Compound; Symmetry; System; Theory; Remark; Result
reduced-density amorphous InGaZnO4 (ρ = 4.75 g cm⁻³); -; "Ga atom (bonded to 4 O; 4.00 Å from the defect) at an O vacancy (charge +2; the missing O was bonded to 1 In, 1 Ga and 2 Zn; nearest metals Zn at 2.0 Å, Ga at 2.1 Å, Zn at 2.1 Å, In at 2.9 Å and Zn at 3.1 Å)"; r²SCAN; "such values missed their lab check; a learned potential made the glass"; "NQCC C_Q for Ga-71 -14.4 MHz; electric field gradient asymmetry parameter 0.43"
amorphous La2O3; -; reaction La-O + HF → La-F + H-O of one molecule with one La-O bond, at one 2.36 Å bond picked for a low transition state, with the attacked La bonded to 6 O, and the leaving O to 3 La at angles of 106° and 106° to the bond; rev-vdW-DF2 on r2SCAN+rVV10 geometries; "the same calculation in r2SCAN+rVV10 missed its lab check on reaction energies; a learned potential made the glass; other bonds change too; the search is unsure in glasses with a metal; the molecule falls apart with no barrier; the attacked bond doesn't fully break"; energy of reaction from the separated gas molecule and glass, negative when energetically favored -2.33 eV
cubic scandium trialuminide; #221; -; RPBE on rescaled r2SCAN geometries; -; bulk N(EF) 0.328 states/(eV atom)
4H-carborundum; -; Si vacancy, 4H polytype, Si(h) site, q = +2, no phonon-carrier scattering, defect concentration 1×10²⁰ cm⁻³, T = 300 K, RTA; PBEsol (partly with r2SCAN force constants) + T-matrix and Boltzmann transport; "the same calculation in r2SCAN missed its lab check on dopants that give free carriers; the defect's scattering is probably a little low; the change in the bonds probably reaches beyond the atoms calculated; from a small supercell, whose images affect the defect strongly; a lower structure may have been missed; this charge state may not be the stable one; sensitive to a small gap between the defect's levels"; "phonon frequency at 50% thermal conductivity accumulation 2.3 THz; phonon mean free path at 50% cumulative thermal conductivity 1500 nm"
3R-stacked bilayer MoSe2 (AbA BcB); -; stacking listed bottom to top, anions in uppercase, under an out-of-plane electric field D/ε0, positive pointing up, fixed atomic positions; DFT-LDA; not checked against measurements; out-of-plane electronic polarisability per unit area over ε_0 (gradient of the potential step against field) 11.26 Å
amorphous Si3N4 with 4.3 NH2 and 4.3 NH per nm²; -; "(1,3-cyclohexadiene)(p-cymene)ruthenium adsorbed on a full inhibitor layer of acetic acid (bound by AcOH + NH2* → C2H3O2* + NH3; 4.3 per nm²), less one molecule per cell,, 1.16 nm² cell"; HSE06-D3(BJ)//r2SCAN+rVV10; "not checked against measurements; one patch of a glass that a learned potential made; the slab has a lower form"; energy of molecular adsorption, with negative values meaning bound -1.04 eV
Mg at the Σ5 (210)[001] symmetric tilt grain boundary in fcc Ir; -; substituting for Ir, 1.21 solute atoms per nm²; r²SCAN; -; "shortest Mg–Ir interatomic distance 2.85 Å; Bader charge qB of the Mg impurity 1.65 e; segregation-induced normal expansion of the grain boundary, relative to the undecorated boundary 0.03 Å"
an extra Rh atom in amorphous HfO2; -; charge +2, Fermi level at mid-gap, mean over cells' lowest sites; PBEsol on r2SCAN geometries; "not checked against measurements; a learned potential made the glass; the glass settled further in some cells"; "E_sol vs. bulk Rh 2.72 eV; solution energy (atomic Rh reference) -3.96 eV"
gaseous InHMe2; -; -; PBE0-D3(BJ); -; "dipole moment 0.58 D; energy of the highest-lying occupied molecular orbital -7.20 eV; calculated HOMO-LUMO energy gap 5.99 eV; zero-point energy (ZPE) 199.5 kJ mol⁻¹; S°(298 K) 337 J/(mol K); harmonic wavenumber of the strongest infrared band 1764 cm-1"
amorphous ternary oxide containing indium and zinc in a mole ratio of 1 to 1; -; O atom (neighbours Zn at 2.00 Å (which has 4 O), Zn at 2.04 Å (4 O), In at 2.11 Å (5 O), In at 2.29 Å (5 O)), pristine, quenched model 4, 1 eV broadening, energies calibrated against the measured ZnO peak; LAK with a full core hole on r2SCAN geometries; "not checked against measurements; a learned potential made the glass"; "O K-edge XANES peak height (absolute cross section, peak 1 of 3) 0.98 Mb; maximum cross-section σ_max of O K-edge absorption peak 2 of 3 0.64 Mb; absolute height of the 3rd of 3 oxygen K-edge absorption peaks 0.55 Mb"
β-Ga2O3; C2/m; Ti on Ga's site next to interstitial O, in its lowest form at each charge; HSE; "the pair may not be bound; the supercell may bias an open shell's anisotropy; not checked against measurements"; "hydrostatic strain-induced shift in formation energy for charge state q = +2 at ΔV/V = -1.5%, with EF at the valence band maximum 158 meV; hydrostatic strain-induced shift in formation energy for charge state q = +2 at ΔV/V = +1.5%, with EF at the valence band maximum -154 meV; strain-induced shift in formation energy under -2% in-plane biaxial strain on (001), q = +2, EF = E_VBM 265 meV; strain-induced shift in formation energy under +2% in-plane biaxial strain on (001), q = +2, EF = E_VBM -51 meV; ΔE^f (q = +2, EF = Ev, σ ∥ [100], ε = -1%) 1 meV; ΔE^f (q = +2, EF = Ev, σ ∥ [100], ε = +1%) 4 meV"
RuCl(CO)3···HCl product complex formed by gas-phase abstraction from RuCl2(CO)3 by atomic hydrogen; -; S = 1/2; ωB97X-D3(BJ); -; "relative entropy at 298 K and 1 bar (vs. separated reactants) -85.3 J/(mol K); Hirshfeld charge of the first reactant fragment -0.12 e; net unpaired spin population on the atoms from the first reactant 1.00"
gaseous RhMe(CO)2; -; name: dicarbonyl(methyl)rhodium; ωB97M-V//ωB97X-D3(BJ); -; "Rh 4d weight in the hole orbital created by vertical ionization 79 %; Rh 5s weight in the hole orbital created by vertical ionization 10 %; C 2p weight in the hole orbital created by vertical ionization 7 %; root-mean-square (RMS) radius of the orbital from which the electron is removed in vertical ionization 1.2 Å"
the reaction AlFI2* → AlFI* + I* on Al/Rh-terminated RhAl(110); -; -; harmonic transition-state theory on r2SCAN+rVV10//rev-vdW-DF2; "the same calculation in rev-vdW-DF2 missed its lab check on barriers; a pose with a barely broken bond is lower"; log10 of the site-normalized backward rate constant in s⁻¹ at unit coverages, 300 °C 10.4
Ga2Se3 monolayer (α-In2Se3 prototype); -; at +4% biaxial strain, in a form with sixfold metals and the middle anion centred (AbCaB), on the polar form's lattice; r²SCAN; not checked against measurements; total energy minus that of the polar structure 699.68 meV per 5-atom cell
W(110) (clean) vs. a-SiO2 (4.1 OH nm⁻²); -; "initial uptake of MoCl5 after the inhibitor pentanenitrile (100 Pa; a layer with a one-molecule gap in each cell wherever it stays), p_precursor = 10 Pa"; transition-state theory on r2SCAN+rVV10 (no better than guessing on published processes); "this method missed its lab check on sticking probabilities; first steps on ideal surfaces, not a film's selectivity; one patch of a glass that a learned potential made; the slab has a lower form; this approach missed its lab check on selectivity; uptake on SiO2 may be too low; uptake on W(110) may be too high"; "log10 of the uptake rate ratio of W(110) to SiO2 at 250 °C 1.0; log10 of the uptake rate ratio of W(110) to SiO2 at 400 °C 1.8; log10 of the uptake rate ratio of W(110) to SiO2 at 550 °C 2.2"
gas-phase reaction SiCl(CH3)3 + SiH(OSiH3)3 → SiH(CH3)3 + SiCl(OSiH3)3; -; "second reactant: a molecular model of a hydride; surface modeled: silica"; ωB97M-V//ωB97X-D3(BJ); not checked against measurements; "ΔH_rxn at 298 K 10.6 kJ mol⁻¹; ΔrG(100 °C, 1 bar) 3.6 kJ mol⁻¹; ΔrG(200 °C, 1 bar) 2.5 kJ mol⁻¹; ΔrG(300 °C, 1 bar) 1.4 kJ mol⁻¹; ΔrG(400 °C, 1 bar) 0.5 kJ mol⁻¹"
hexagonal Al3Y; #194; stoichiometric composition; r2SCAN + transition-state theory with r2SCAN vibrations; "this method missed its lab check on diffusion in compounds; a lower path may exist"; "Arrhenius activation energy of the c-axis mass-transport diffusion coefficient of Al (not the tracer coefficient) at 300 °C 2.53 eV; log10 of the mass-transport (non-tracer) diffusion coefficient of Al along the c axis in cm²/s at 100 °C -34.9; log10 of the mass-transport (non-tracer) diffusion coefficient of Al along the c axis in cm²/s at 300 °C -23.0; log10 of the mass-transport (non-tracer) diffusion coefficient of Al along the c axis in cm²/s at 400 °C -19.6; D0,c(Al), net-transport diffusivity, not tracer 0.2 cm²/s; activation volume for net-transport (non-tracer) diffusion of Al along the c axis 0.79 atomic volumes"
non-crystalline In–Ga–Zn oxide with [In]:[Ga]:[Zn] = 1:1:4; -; "O atom (bonded to 1 In and 3 Zn; 3.63 Å from the defect) at interstitial H (charge -1; as H on metal; nearest metals Ga at 1.5 Å, In at 2.3 Å, Zn at 2.5 Å, Zn at 2.5 Å and Zn at 3.1 Å)"; r²SCAN; "such values missed their lab check; a learned potential made the glass; usually not the lowest form at this charge; includes a lasting rearrangement of the glass"; "¹⁷O quadrupole coupling C_Q (eQV_zz/h) -1.17 MHz; electric field gradient asymmetry parameter 0.89"
MoOCl4* + B* → MoOCl3* + BCl* step on the (110) surface of Mo; -; -; optB88-vdW//rev-vdW-DF2; this method puts whole depositions too far uphill; energy of reaction with all species adsorbed separately -0.38 eV
tetragonal tungsten silicide; #139; Co diffusing by the vacancy mechanism, on the Si sublattice, in a pair with one Si vacancy; PBEsol on r2SCAN geometries; "not checked against measurements; activation energies built on it missed their lab check"; "migration energy in the (001) plane 0.31 eV; upper bound on the 3D migration barrier 2.00 eV; peak energy of the highest impurity–vacancy exchange step, measured from the most strongly bound impurity–vacancy pair 0.13 eV"
atomic Cl adsorbed on Al-terminated RuAl(100) precovered with 5.6 CH3 per nm²; -; 1.07 nm² cell; rev-vdW-DF2; this method missed its lab check on clean surfaces; "binding energy to the surface (negative if bound) -3.79 eV; ΔΔE_ads vs. clean surface (positive = weaker binding) 0.42 eV"
short-circuited Mo(110)/Hf0.5Zr0.5O2(001)/Mo(110) capacitor with a polar Pca2_1 film; -; thickness: 8 cation planes, alloy: ordered, electrodes: bcc Mo strained to the film, model: abrupt, single-domain, P reference: cubic fluorite, top interface: 100% Y on the outermost cation sites and 1/2 O removed per site, P direction: top to bottom; r2SCAN+rVV10; not checked against measurements; ΔΦBn (top interface, vs. stoichiometric interface) 1.43 eV
the gas-phase dissociative electron attachment e⁻ + MoCl3(PMe3)2 → MoCl3(PMe3)⁻ + PMe3; -; -; ωB97M-V//ωB97X-D3(BJ); not checked against measurements; 0 K thermochemical limit for the reaction -0.76 eV
InP; F-43m; in shear on (001) along [100], other stresses relaxed; r²SCAN; -; minimum eigenvalue of the acoustic tensor at 28% shear strain 3.4 GPa
hydroxylated (110) face of rutile SnO2 with 4.7 terminal OH and 4.7 bridging OH per nm²; -; reaction OH* + MeSO3H → O3SMe* + H2O (surface group's replacement), lateral cell area of 1.29 nm²; RPBE//r2SCAN+rVV10; "not checked against measurements; sensitive to the slab's thickness"; "ΔE‡ (from an intermediate) 0.75 eV; energy of the transition state above the separated reactants 0.56 eV; Eb,rev referenced to the adsorbed products 0.86 eV; Ea,overall incl. desorption (largest energy increase from any state to a later one) 0.75 eV"
hexagonal cobalt metal; #194; cleavage along a (0001) plane doped with Ga at Co sites, 1 Ga per 4 primitive in-plane unit cells (planar density 4.78 × 10¹⁴ cm⁻²), electrically neutral cell, fracture plane between layers initially 1.98 Å apart; GGA-PBEsol; -; "decohesion stress at 0.25 Å opening without atomic relaxation 25.9 GPa; decohesion stress at 0.45 Å opening without atomic relaxation 32.2 GPa; decohesion stress at 0.52 Å opening without atomic relaxation 32.6 GPa; decohesion stress at 0.65 Å opening without atomic relaxation 31.6 GPa; decohesion stress at 0.9 Å opening without atomic relaxation 26.8 GPa; decohesion stress at 1.4 Å opening without atomic relaxation 15.6 GPa"
B33 HfPt; -; cell edges ordered a < c < b; r2SCAN + Boltzmann transport with electron-phonon scattering; "this method missed its lab check; the lattice has imaginary phonons at 295 K in one or more functionals"; "electron-phonon resistivity at 295 K along [100] 13.4 μΩ cm; ρb(295 K), phonon-limited 27.5 μΩ cm; electrical resistivity due to phonon scattering at 295 K, current along c 22.2 μΩ cm; phonon-limited ρ (295 K, from direction-averaged σ) 19.2 μΩ cm; electron mean free path λ at 295 K, from the ρλ product and the phonon-limited resistivity 8.79 nm"
an O dangling bond (backed by two Al) with added H near the interface of amorphous Al2O3 on monolayer MoS2; -; 1.8 Å into the amorphous Al2O3 from interface 1; r2SCAN+rVV10; "one site in one model; shallow levels aren't counted; a lower structure may be missing"; energetically favored charge state across the whole bandgap of monolayer (ML) MoS2 0.00 e
α-quartz silicon(IV) oxide; #154; Bi-on-Si substitution, μi = μi(pure element) for every species; rev-vdW-DF2 with HSE06 band edges; "not converged with the cell's size; not checked against measurements"; "defect formation enthalpy with the Fermi energy at midgap 6.93 eV; thermodynamically stable charge state at EF = E_VBM + Eg/2 -1 e"
gas-phase dissociative ionization e⁻ + SeH(tBu) → SeH⁺ + tBu + 2 e⁻; -; -; PBE0-D3(BJ)//ωB97X-D3(BJ); not checked against measurements; 0 K thermochemical limit for the reaction 12.20 eV
an isolated pair of neutral Rb and Pt atoms; -; lowest electronic state found, head-on collision, by centre-of-mass energy; scalar-relativistic LDA; "not checked against measurements; lacks spin-orbit coupling, which matters here"; "r_min at 1 eV 1.846 Å; r_min at 3 eV 1.770 Å; r_min at 10 eV 1.620 Å; r_min at 30 eV 1.425 Å; r_min at 100 eV 1.176 Å"